Simulation summary

According to HSE03, trigonal ordered Hf0.5Ti0.5S2 (space group No. 164) ([0001] axis strained uniaxially by -1.2%) (remark: doubtful: the step to a band edge, which was taken from another method's bands, may not hold here) has a theoretical minimum direct band gap of 0.877 eV.
According to r²SCAN, trigonal PbSi5C6 (space group No. 156) has a hole effective mass (harmonic mean over directions) of 0.624 mₑ.